When Hf5N4 [I4/m, no. 87] is calculated with r²SCAN, the average Bader charge of Hf is 1.61 e and the average Bader charge of N is -2.01 e.

We ran r²SCAN on SrNiPdZn [R3m] and found that its spectral width of the hyperbolic regime is 0.00 eV and its mean ε2 over 800–2500 nm (interband only, no Drude term) is 17.

When MoW6Ta3 [P2_1/m, no. 11] is calculated with r²SCAN, the DOS at the Fermi level (SOC included) is 0.39 per eV per atom.

When CaSiO3 (wollastonite, P-1) is measured, the longitudinal speed of sound is 7.48 km/s, the transverse speed of sound is 4.26 km/s and the Debye temperature is 594 K (from elastic constants). When two-layer pseudowollastonite (CaSiO3) [C2/c] is calculated with r²SCAN, the ratio of bulk to shear moduli (K/G) is 1.74, the longitudinal sound velocity is 7.34 km/s, the transverse sound velocity is 4.19 km/s, the average sound velocity is 4.66 km/s, the T_Debye is 587 K and the lower limit of lattice thermal conductivity is 1.6 W/m·K.